compound & case & method & remark & change in standard Gibbs free energy at 25 °C [kJ mol⁻¹] \\
\hline
aqueous conversion of [La(C3H2O4)(H2O)8]⁺ (capped square antiprismatic, singlet, ligand bound by 1 carboxyl O) to [La(C3H2O4)(H2O)7]⁺ (square antiprismatic, singlet, ligand bound by 1 carboxyl O) & balanced by liquid water; ligand, in any protonation state: malonate & PBE0-D3(BJ)/SMD//B3LYP-D4 with no outer waters & not checked against measurements & -8.8 \\
the aqueous conversion of [Sc(OH)2(H2O)4]⁺ (octahedral, singlet) to [Sc(OH)2(H2O)3]⁺ (trigonal bipyramidal, singlet) & balanced by liquid water & r2SCAN-D4/SMD//B3LYP-D4 with no outer waters & not checked against measurements; a structure keeps a stray imaginary mode & 13.8 \\
the aqueous conversion of [Mn(HO2)(OH)(H2O)4] (octahedral, sextet, ligand bound by 1 O, protonated at O) to [Mn(HO2)(OH)(H2O)3] (trigonal bipyramidal, sextet, ligand bound by 1 O, protonated at O) & balanced by liquid water; ligand, in any protonation state: peroxide & LC-ωPBE-D3(BJ)/SMD//B3LYP-D4 with no outer waters & not checked against measurements & -14.5 \\
the aqueous conversion of [Hf(C6H6O7)(H2O)5]²⁺ (square antiprismatic, singlet, ligand bound by 1 alcohol OH and 2 carboxyl O, protonated at carboxyl O and coordinated alcohol O) to [Hf(C6H6O7)(H2O)5]²⁺ (square antiprismatic, singlet, ligand bound by 1 alcohol O and 2 carboxyl O, protonated at carboxyl O ×2) & ligand, in any protonation state: citrate & ωB97M-V/SMD//B3LYP-D4 with 12 explicit outer waters and a learned potential's vibrations & not checked against measurements; unsure by about 10 kJ/mol & 13.0 \\
aqueous conversion of [In(C7H5O2)(H2O)5]²⁺ (octahedral, singlet, ligand bound by 1 carboxyl O) to [In(C7H5O2)(H2O)6]²⁺ (pentagonal bipyramidal, singlet, ligand bound by 1 carboxyl O) & balanced by liquid water; ligand, in any protonation state: benzoate & ωB97M-V/SMD//B3LYP-D4 with no outer waters & not checked against measurements & 20.6 \\
aqueous conversion of [Sn(C2H3N3)(OH)(H2O)2]⁺ (seesaw, singlet, ligand bound by 1 ring N, protonated at ring N) to [Sn(C2H3N3)(OH)(H2O)]⁺ (trigonal pyramidal, singlet, ligand bound by 1 ring N, protonated at ring N) & balanced by liquid water; ligand, in any protonation state: 1,2,4-triazole & ωB97M-V/SMD//B3LYP-D4 with 12 explicit outer waters and a learned potential's vibrations & not checked against measurements; unsure by about 10 kJ/mol & 8.0 \\
aqueous conversion of [MoO2(C3H3O4)2(H2O)] (distorted octahedral, singlet, ligand bound by 3 carboxyl O, protonated at carboxyl O ×2) to [MoO2(C3H3O4)2] (octahedral, singlet, ligand bound by 4 carboxyl O, protonated at carboxyl O ×2) & balanced by liquid water; ligand, in any protonation state: malonate & r2SCAN-D4/SMD//B3LYP-D4 with no outer waters & not checked against measurements & -5.6 \\
aqueous conversion of [Ru(C6H5O3)(H2O)4]²⁺ (octahedral, doublet, ligand bound by 1 carbonyl O and 1 phenolic O) to [Ru(C6H6O3)(OH)(H2O)4]²⁺ (octahedral, doublet, ligand bound by 1 phenolic O, protonated at carbonyl O) & balanced by liquid water; ligand, in any protonation state: maltolate & LC-ωPBE-D3(BJ)/SMD//B3LYP-D4 with no outer waters & not checked against measurements & 34.6 \\
aqueous conversion of [Hf(C6H5O7)(OH)(H2O)3] (distorted capped trigonal prismatic, singlet, ligand bound by 1 alcohol O and 2 carboxyl O, protonated at carboxyl O) to [Hf(C6H6O7)(OH)2(H2O)2] (pentagonal bipyramidal, singlet, ligand bound by 1 alcohol OH and 2 carboxyl O, protonated at carboxyl O and coordinated alcohol O) & balanced by liquid water; ligand, in any protonation state: citrate & ωB97M-V/SMD//B3LYP-D4 with no outer waters & not checked against measurements & 9.4 \\
the aqueous conversion of [Mn(C2H4NO2)(H2O)4]⁺ (octahedral, sextet, ligand bound by 1 amine N and 1 carboxyl O) to [Mn(C2H4NO2)(H2O)3]⁺ (trigonal bipyramidal, sextet, ligand bound by 1 amine N and 1 carboxyl O) & balanced by liquid water; ligand, in any protonation state: glycinate & PBE0-D3(BJ)/SMD//B3LYP-D4 with no outer waters & not checked against measurements & 8.1 \\
aqueous conversion of [In(C2H3N3)(H2O)5]³⁺ (octahedral, singlet, ligand bound by 1 ring N, protonated at ring N) to [In(C2H3N3)(H2O)6]³⁺ (pentagonal bipyramidal, singlet, ligand bound by 1 ring N, protonated at ring N) & balanced by liquid water; ligand, in any protonation state: 1,2,4-triazole & ωB97M-V/SMD//B3LYP-D4 with 12 explicit outer waters and a learned potential's vibrations & not checked against measurements; unsure by about 10 kJ/mol; a structure keeps a stray imaginary mode & 8.0 \\
aqueous conversion of [Co(C2H2O2S)(H2O)4] (octahedral, quartet, ligand bound by 1 carboxyl O and 1 thiol S) to [Co(C2H2O2S)(H2O)2] (tetrahedral, quartet, ligand bound by 1 carboxyl O and 1 thiol S) & balanced by liquid water; ligand, in any protonation state: thioglycolate & r2SCAN-D4/SMD//B3LYP-D4 with no outer waters & not checked against measurements & 1.6 \\
aqueous conversion of [Al(H2P2O7)(H2O)5]⁺ (octahedral, singlet, ligand bound by 1 phosphoryl O, protonated at phosphoryl O ×2) to [Al(H2P2O7)(H2O)4]⁺ (octahedral, singlet, ligand bound by 2 phosphoryl O, protonated at phosphoryl O ×2) & balanced by liquid water; ligand, in any protonation state: pyrophosphate & ωB97M-V/SMD//B3LYP-D4 with no outer waters & not checked against measurements & -20.9 \\
aqueous conversion of [Zn(C6H5O)(H2O)5]⁺ (octahedral, singlet, ligand bound by 1 phenolic O) to [Zn(C6H5O)(H2O)3]⁺ (tetrahedral, singlet, ligand bound by 1 phenolic O) & balanced by liquid water; ligand, in any protonation state: phenolate & PBE0-D3(BJ)/SMD//B3LYP-D4 with no outer waters & not checked against measurements & 5.9 \\
aqueous conversion of [AsO(OH)3] (tetrahedral, singlet) to [As(OH)5] (trigonal bipyramidal, singlet) & balanced by liquid water & ωB97M-V/SMD//B3LYP-D4 with 12 explicit outer waters and a learned potential's vibrations & not checked against measurements; unsure by about 10 kJ/mol & 32.0 \\
aqueous conversion of [CoF2(OH)(H2O)3]⁻ (octahedral, quartet) to [CoF2(OH)(H2O)]⁻ (tetrahedral, quartet) & balanced by liquid water & ωB97M-V/SMD//B3LYP-D4 with 12 explicit outer waters and a learned potential's vibrations & not checked against measurements; unsure by about 10 kJ/mol & 21.0 \\
aqueous conversion of [VOF3(H2O)2] (distorted octahedral, singlet) to [VOF3(H2O)] (square pyramidal, singlet) & balanced by liquid water & PBE0-D3(BJ)/SMD//B3LYP-D4 with no outer waters & not checked against measurements & -3.0 \\
the aqueous conversion of [Si(C3H3O4)(OH)3(H2O)] (trigonal bipyramidal, singlet, ligand bound by 1 carboxyl O, protonated at carboxyl O) to [Si(C3H3O4)(OH)3] (tetrahedral, singlet, ligand bound by 1 carboxyl O, protonated at carboxyl O) & balanced by liquid water; ligand, in any protonation state: malonate & ωB97M-V/SMD//B3LYP-D4 with 12 explicit outer waters and a learned potential's vibrations & not checked against measurements; unsure by about 10 kJ/mol & 13.0 \\
aqueous conversion of [Cu(HO2)(OH)(H2O)3] (square pyramidal, doublet, ligand bound by 1 O, protonated at O) to [Cu(O2)(H2O)] (linear, doublet, ligand bound by 1 O) & balanced by liquid water; ligand, in any protonation state: peroxide & LC-ωPBE-D3(BJ)/SMD//B3LYP-D4 with no outer waters & not checked against measurements & -27.0 \\
the aqueous conversion of [MoO(NH3)(OH)3(H2O)] (octahedral, doublet) to [MoO(NH3)(OH)3] (square pyramidal, doublet) & balanced by liquid water & ωB97M-V/SMD//B3LYP-D4 with 12 explicit outer waters and a learned potential's vibrations & not checked against measurements; unsure by about 10 kJ/mol & 16.0 \\
aqueous conversion of [Ti(C6H5O7)(OH)(H2O)2] (octahedral, singlet, ligand bound by 1 alcohol O and 2 carboxyl O, protonated at carboxyl O) to [Ti(C6H6O7)(OH)2(H2O)] (octahedral, singlet, ligand bound by 1 alcohol O and 2 carboxyl O, protonated at carboxyl O ×2) & balanced by liquid water; ligand, in any protonation state: citrate & ωB97M-V/SMD//B3LYP-D4 with 12 explicit outer waters and a learned potential's vibrations & not checked against measurements; unsure by about 10 kJ/mol & 15.0 \\
aqueous conversion of [Ca(C3H2O4)(H2O)7] (square antiprismatic, singlet, ligand bound by 1 carboxyl O) to [Ca(C3H2O4)(H2O)5] (pentagonal bipyramidal, singlet, ligand bound by 2 carboxyl O) & balanced by liquid water; ligand, in any protonation state: malonate & ωB97M-V/SMD//B3LYP-D4 with no outer waters & not checked against measurements & -8.6 \\
the aqueous conversion of [Fe(C2H3N3)2(H2O)4]³⁺ (octahedral, sextet, ligand bound by 2 ring N, protonated at ring N ×2) to [Fe(C2H3N3)(C2H4N3)(OH)(H2O)3]³⁺ (octahedral, sextet, ligand bound by 2 ring N, protonated at ring N ×3) & balanced by liquid water; ligand, in any protonation state: 1,2,4-triazole & LC-ωPBE-D3(BJ)/SMD//B3LYP-D4 with no outer waters & not checked against measurements & -11.7 \\
the aqueous conversion of [RuO(HO2)2(O2)(H2O)] (trigonal bipyramidal, triplet, ligand bound by 3 O, protonated at O ×2) to [RuO(HO2)2(O2)] (trigonal bipyramidal, singlet, ligand bound by 4 O, protonated at O ×2) & balanced by liquid water; ligand, in any protonation state: peroxide & ωB97M-V/SMD//B3LYP-D4 with no outer waters & not checked against measurements; a ligand is largely a radical, so the oxidation state is only formal & 4.6 \\
aqueous conversion of [Mn(H2O)6]²⁺ (octahedral, sextet) to [Mn(H2O)7]²⁺ (capped trigonal prismatic, sextet) & balanced by liquid water & ωB97M-V/SMD//B3LYP-D4 with 12 explicit outer waters and a learned potential's vibrations & not checked against measurements; unsure by about 10 kJ/mol & 14.0 \\
aqueous conversion of [Si(H2SiO4)(H3SiO4)(OH)2]⁻ (tetrahedral, singlet, ligand bound by 2 O, protonated at O ×5) to [SiO(H3SiO4)2(OH)]⁻ (tetrahedral, singlet, ligand bound by 2 O, protonated at O ×6) & balanced by liquid water; ligand, in any protonation state: silicate & ωB97M-V/SMD//B3LYP-D4 with no outer waters & not checked against measurements & 12.7 \\
aqueous conversion of [Ce(C2O4)(H2O)6]²⁺ (square antiprismatic, singlet, ligand bound by 2 carboxyl O) to [Ce(C2HO4)(OH)(H2O)6]²⁺ (tricapped trigonal prismatic, singlet, ligand bound by 2 carboxyl O, protonated at carboxyl O) & balanced by liquid water; ligand, in any protonation state: oxalate & LC-ωPBE-D3(BJ)/SMD//B3LYP-D4 with no outer waters & not checked against measurements & 21.1 \\
transformation of the [SnF(OH)$_{3}$(H$_{2}$O)$_{2}$] octahedron into the [SnF(OH)$_{3}$(H$_{2}$O)] trigonal bipyramid in water (spin multiplicity 1 for both) & balanced by liquid water & ωB97M-V/SMD//B3LYP-D4 with no outer waters & not checked against measurements & 13.4 \\
the aqueous conversion of [Mn(NH3)4(H2O)2]²⁺ (octahedral, sextet) to [Mn(NH3)4]²⁺ (tetrahedral, sextet) & balanced by liquid water & ωB97M-V/SMD//B3LYP-D4 with no outer waters & not checked against measurements & 15.1 \\
the aqueous conversion of [Ca(H3SiO4)(H2O)6]⁺ (pentagonal bipyramidal, singlet, ligand bound by 1 O, protonated at O ×3) to [Ca(H3SiO4)(H2O)7]⁺ (square antiprismatic, singlet, ligand bound by 1 O, protonated at O ×3) & balanced by liquid water; ligand, in any protonation state: silicate & LC-ωPBE-D3(BJ)/SMD//B3LYP-D4 with no outer waters & not checked against measurements & 11.2 \\
aqueous conversion of [FeCl5(H2O)]²⁻ (octahedral, sextet) to [FeCl5]²⁻ (trigonal bipyramidal, sextet) & balanced by liquid water & ωB97M-V/SMD//B3LYP-D4 with 12 explicit outer waters and a learned potential's vibrations & not checked against measurements; unsure by about 10 kJ/mol & 11.0 \\
aqueous conversion of [Ce(C5H7O2)(OH)(H2O)5]⁺ (dodecahedral, doublet, ligand bound by 2 carbonyl O) to [Ce(C5H7O2)(OH)(H2O)3]⁺ (octahedral, doublet, ligand bound by 2 carbonyl O) & balanced by liquid water; ligand, in any protonation state: acetylacetonate & LC-ωPBE-D3(BJ)/SMD//B3LYP-D4 with no outer waters & not checked against measurements & -12.9 \\